Formula & Symmetry & Method & Average bond length from Ag to its 9 closest atoms [Å] \\
\hline
La2AgAu & Pmn21 & r2SCAN meta-GGA & 3.182 \\